Simulation summary

Crystal	Space group	Case	Theory	Remark	Result	measured
rocksalt indium monoselenide	Fm$\bar{3}$m	-	r²SCAN	-	formation enthalpy -0.55 eV/atom	InSe (phase not stated): formation enthalpy -28.2 kcal/mol, or -0.611 eV/atom (298 K, combustion calorimetry)
iron antimonate	F222	-	GGA-PBE	-	formation enthalpy -1.27 eV/atom	-
Bi$_{2}$CrNiO$_{6}$	P4mm	-	GGA-PBEsol	-	ρ 8.654 g cm⁻³; average nearest-neighbor distance 1.975 Å; lattice constant a 3.734 Å; unit cell dimension c 8.595 Å; mean bond length between the Ni site and its 6 nearest neighbours 2.043 Å	-
FePtPdNi	Pmmm	-	GGA-PBEsol	-	magnetic moment per atom 1.18 Bohr magnetons per atom	-
CoLiOSe	R3m	at 6 GPa	r²SCAN	doubtful	orientationally averaged effective hole mass (harmonic average) 3.266 m₀	-
neodymium oxybromide	Cmme	+0.75% uniaxial strain along [100]	GGA-PBEsol	-	lattice constant a 5.614 Å; b 5.675 Å; unit cell dimension c 7.406 Å; ρ 6.761 g cm⁻³; average nearest-neighbor distance 2.601 Å; minimum first-shell coordination distance d$_{min}$ of O 2.315 Å	-
GaP$_{2}$Sb	P3m1	-	GGA-PBE	-	ρ 3.879 g cm⁻³; average nearest-neighbor distance 2.465 Å; lattice constant a 3.847 Å; unit cell dimension c 8.464 Å; mean bond length between the Sb site and its 4 nearest neighbours 2.922 Å	-
Cd$_{6}$S$_{2}$Se$_{3}$Te	C2	-	GGA-PBE	-	volume per atom 29.7 Å³/atom	-